Simulation summary

We ran HSE on interstitial C near SiO₂ on the (0001)/(000-1) faces of 4H-SiC, model 3 (d = 1.5 Å on the 4H-SiC side of interface 1 with SiO₂, Si face (0001), bonding 2C+1Si (q = +2), 1C+3Si (q = -2)) (remark: one site in one model; its depth differs with its charge; this method missed its lab check; includes rebonding) and found that its optical transition level for charge -2 → -1 above EV of 4H-SiC is 2.14 eV, its lattice relaxation energy following the vertical -2 → -1 transition is 0.93 eV and its ΔQ (-1/-2) is 4.0 amu^½ Å.